Simulation summary

HSE06@PBE gives Al2CS (R3m) (-1% uniaxial strain along [1-100]) a calculated smallest direct gap of 2.734 eV. PBE gives RhCo (R-3m) (at 3 GPa) a calculated bandgap of 0.00 eV. optB86b-vdW gives SnAlW2Ti4 (R-3m, rhombohedral) a density of states N(E) averaged over approximately E_F ± 0.2 eV of 0.490 states/eV per atom. optB88-vdW gives TiSc2SiO7 (Cm, monoclinic) (+1% uniaxial strain along [100], other dimensions held) (remark: doubtful) a hole conductivity effective mass (directional harmonic mean) of 5.046 m0. PBEsol gives Ti5C2N3 (C2/m, monoclinic) (+1.5% biaxial strain in the (001) plane, other dimensions held) a density of states N(E) averaged over approximately E_F ± 0.2 eV of 0.350 states/eV per atom, an E_strained − E_unstrained of 8.420 meV per atom and a direction-averaged in-plane stress σ_ip (positive for tension) of 10.07 GPa. PBE predicts that ZnNi4 (R-3m, rhombohedral) (-2.4% uniaxial strain along [0001], other dimensions held) has an average distance from each atom to its closest neighbor of 2.459 Å, a d_min(Zn–first shell) of 2.502 Å and a maximum distance from Zn to its first-shell neighbors of 2.537 Å. PET-MAD-S 1.6 (machine-learned potential) predicts that Au10LaBa (Pmmm, orthorhombic) has a bulk modulus B of 93 GPa. LDA predicts that KLaO2 (R-3m) (+3.6% biaxial strain in the (10-10) plane) has a m_e* of 0.80 m0. PBE gives CsCl-type CoSi (Pm-3m, cubic) a net magnetization of 0.26 μB per atom. WC predicts that wurtzite AlAs (P63mc, hexagonal) (on the lattice of GaAs) has a calculated bandgap of 1.60 eV. As measured, unstrained AlAs (cubic, F-43m) has a band gap of 2.16 eV (indirect). PBE+D4 gives a sheet of Sb2Te3 (-1% biaxial strain in its plane) an E_strained − E_unstrained of 1.650 meV per atom and a mean normal membrane stress (tension positive) of -0.834 N/m. PBEsol gives GaTlPAs (Pmm2, orthorhombic) a bulk modulus B of 62 GPa.